PET-OMAD-S (machine-learned potential) run on Ca2MgTl4Al2 in P1 finished: volume per atom = 24.6 Å3/atom
PET-OMAD-S (machine-learned potential) run on Ag5Al4 in Immm finished: volume per atom = 16.1 Å3/atom
BLYP run on Sn3Ge12Si in P3m1 finished: volume per atom = 28.0 Å3/atom
SevenNet-0 (machine-learned potential) run on Ta7Ni in Pm-3 finished: volume per atom = 17.7 Å3/atom
PBEsol run on Ti2TaV3C4 in P-3m1 finished: volume per atom = 11.4 Å3/atom
rev-vdW-DF2 run on Nb2MoSe4Te2 in P3m1 finished: volume per atom = 23.8 Å3/atom
GAM run on CuMoF6 in R-3 finished: volume per atom = 14.4 Å3/atom
HSE06 run on PbAs2O6 in P-31m finished: volume per atom = 12.7 Å3/atom